Simulation summary

Task: estimate the r2SCAN+rVV10 result for an inhibitor layer of benzotriazole (bound by benzotriazole + OH* → C6H4N3* + H2O) on amorphous SiO2 surface with an OH density of 4.1 nm⁻² (1.45 nm² cell, 0.7 molecules per nm²) (remark: one patch of a glass that a learned potential made; the slab has a lower form).
Answer: mean length of the N-Si bonds to the surface 1.79 Å, mean Bader charge of a molecule's largest adsorbed fragment -0.77 e and change in the cell's dipole moment from the uninhibited surface (positive if its positive end points outward) 0.31 e Å